Q: What does HSE06 give for the orthorhombic Sc₂NiAs(0 1 0) surface [Amm2] (5.5 Å film)?
A: The calculated band gap is 0.00 eV.

Task: estimate the HSE06 result for the (0 1 0) face of monoclinic KCN (potassium cyanide) [Cc] (10.9 Å film).
Answer: calculated band gap 6.54 eV

Q: What does r2SCAN give for monoclinic Ba₆PtAs₂ [C2/m]?
A: The calculated band gap is 0.00 eV.

Q: What does HSE06 give for the tetragonal ScGeTaO₆(1 0 0) surface [P4₂nm] (7.0 Å film)?
A: The calculated band gap is 4.47 eV.